DFT-PBEsol gives MoIrCo [P2_1/m] a volume of 13.1 Å³/atom.